Simulation summary

r2SCAN with independent particles and G0W0's gap predicts that monoclinic CsGa4O(OH)3F8 (space group No. 8) (gap: G0W0, wavelength: 589, thickness: 500) has a spread of the onset of absorption between polarisations of 0.95 eV, an absorption coefficient at 589 nm of 0.00 per μm, a limiting solar efficiency of a film 500 nm thick of 0.0 %, an electronic permittivity by independent particles of 2.10 and a Abbe number of 99.0.

r2SCAN+rVV10 predicts that KNa3Ge12P12 (space group P4/m) has a density of 3.58 g/cm³ and a cohesive energy of 3.58 eV/atom.

r2SCAN, from the Fermi surface gives Re3Ni2Ir (space group Pmma) a mean plasma frequency of 3.65 eV.

r2SCAN+rVV10 gives orthorhombic Ba3AgAu (space group No. 62) a net magnetic moment of 0.00 μB per atom.